Calculated properties

Within HSE06, Al2 In1 N4 Sc1 (P-4m2) is found to have a calculated smallest direct gap of 3.215 eV.